Computed values

| compound | symmetry | case | functional | remark | ionization energy [eV] |
|---|---|---|---|---|---|
| HfO4Zr(2 1 1) slab | #109 | O termination above Hf, O, O and Hf, from the bulk band edges | HSE06 | - | 7.78 |
| Ga2SnTe(1 0 1) slab | #122 | a half layer of Ga termination above Te, from the bulk band edges | HSE06 | - | 4.67 |
| C6H8Ag2N4O6S | P-1 | (11-1) surface, ending in H (out of AgCHO) over HO (out of HO2), half a plane of H, CNO, half a plane of H, O (out of HO2), AgH, CH2N2SO, C, AgCO (out of AgCHO) and H, from the bulk band edges | r²SCAN+rVV10 | - | 5.64 |
| LaY3O6 | C2 | (20-1) surface, ending in YO3 over 2 La, from the bulk band edges | HSE06 | - | 5.26 |
| BiNdO6Sr2(1 1 -3) slab | #14 | O (out of 3 O) termination above 2 O (out of 3 O) and O, from the bulk band edges | HSE06 | 4f levels left out | 6.72 |
| Gd11O24Y5(2 1 -1) slab | #5 | 3 O termination above 3 O, 3 O, 3 O and 6 Gd, from the bulk band edges | r2SCAN | - | 5.89 |
| BO9Tb3W(10-10) slab | #173 | O termination above O and O, from the bulk band edges | r2SCAN | 4f levels left out | 7.42 |
| beta-BiFeO3(1 0 0) slab | - | 2 O termination above Bi, from the bulk band edges | HSE06 | - | 6.39 |
| Al5C3N(10-12) slab | #194 | a half layer of Al termination above Al, a half layer of N, C, a half layer of Al and Al, from the bulk band edges | HSE06 | - | 4.20 |
| CdCl5Cs3(1 1 0) slab | #140 | CsCl2 termination above Cs2Cd2Cl4, from the bulk band edges | r²SCAN+rVV10 | - | 6.08 |
| LuO4W(0 1 0) slab | #13 | 2 O termination above Lu, from the bulk band edges | r²SCAN+U | - | 5.67 |
| Sr3MoO6 | R-3 | (01-12) surface, ending in Sr over 2 O and Sr, from the bulk band edges | HSE06 | - | 5.10 |
| ZnBe3O4 | I-42m | (103) surface, ending in half a plane of Zn over O, from the bulk band edges | HSE06 | - | 7.28 |
| cubic perovskite CdCsF3(2 1 0) slab | - | a half layer of CsF termination above CdF2, from the bulk band edges | r2SCAN | - | 6.56 |
| β-B4LaO12Sc3(11-23) slab | - | O termination above 2 O, O and La, from the bulk band edges | HSE06 | - | 7.57 |
| AsO8Sc2V(1 0 1) slab | #119 | Sc termination above 2 O, O and VO, from the bulk band edges | r2SCAN | - | 6.79 |